First-principles data

formula, symmetry, method, compression modulus [GPa]
Ir2Sn3, P-3m1, r2SCAN meta-GGA, 147